We ran DFT-PBEsol on Ba3In2Zn (P4/mmm) (remark: without LO-TO splitting) and found that its highest-frequency Γ mode without LO–TO splitting is 98 cm-1. We ran GAM on CaCu2In intermetallic (P4/mmm, No. 123) (remark: without LO-TO splitting) and found that its highest-frequency Γ mode without LO–TO splitting is 230 cm-1. We ran SOGGA11 on niobium(V) oxide (C2/m, No. 12) (under uniaxial strain of +1.6% in the [100] direction, other dimensions fixed) (remark: doubtful: it relaxed to a cell whose proportions differ from the given one's by over 8%; without LO-TO splitting) and found that its highest-frequency Γ mode without LO–TO splitting is 929 cm-1. Measurements on unstrained Nb2O5 (N, C2/m) find a highest zone-centre phonon of 995 cm⁻¹ (298 K). When silver tetrathiophosphate (Pmn21, No. 31) (biaxial ε_∥ = +1.5%, (001) plane) is calculated with hybrid DFT (HSE06) (remark: without LO-TO splitting), the highest-frequency Γ mode without LO–TO splitting is 543 cm-1.